DFT results

Formula & Symmetry & Method & Computed band gap [eV] \\
\hline
SnK$_{2}$F$_{6}$ & P$\bar{3}$1m & HSE12s & 8.43 \\